Simulation summary

ZnAu3Sr2Ge4 (P-4m2) was studied in PBEsol + SOC, where its superconducting T_c for a Coulomb pseudopotential of 0.10 equals 2.1 K and its superconducting T_c for a Coulomb pseudopotential of 0.16 equals 0.84 K.

Within DFT-r2SCAN, Sc6Te2S (C2/m) is found to have a superconducting T_c for a Coulomb pseudopotential of 0.10 of 0.46 K and a superconducting T_c for a Coulomb pseudopotential of 0.16 of 0.00 K.

Within PBEsol + SOC, WTa (Imma) is found to have a superconducting T_c for a Coulomb pseudopotential of 0.10 of 0.13 K and a superconducting T_c for a Coulomb pseudopotential of 0.16 of 0.00 K.

Hf6Al2N (Fm-3m) was studied in DFT-r2SCAN, where its superconducting T_c for a Coulomb pseudopotential of 0.10 equals 11 K and its superconducting T_c for a Coulomb pseudopotential of 0.16 equals 7.2 K.